Calculated properties

AlPtO4(100) slab (I4_1md); r2SCAN; surface formation energy 1.38 J m⁻²
Hf7CeO16(001) slab (P1); r2SCAN+rVV10; surface formation energy 1.78 J m⁻²
SbO5As(010) slab (P2_12_12_1); r2SCAN; surface formation energy 1.06 J m⁻²
In2SbTe(111) slab (P4/mmm); r2SCAN+rVV10; surface formation energy 0.52 J m⁻²